Crystal & Functional & Remark & ZPE change on adsorption [eV] & sum of net atomic Bader charges over the adsorbate [e] & ΔΦ (after minus before adsorption) at one adsorbate per 1.01 nm² [eV] & Largest harmonic frequency of the adsorbed species [cm-1] \\
\hline
ZnF2 adsorbed on Rh(111) & rev-vdW-DF2 & some starts fell apart, so it may be short-lived & 0 & -0.34 & 1.20 & 605 \\